Compound; Space group; Functional; Calculated E_g (direct) [eV]
YSi2NbO8; I-4m2; DFT-PBEsol; 2.602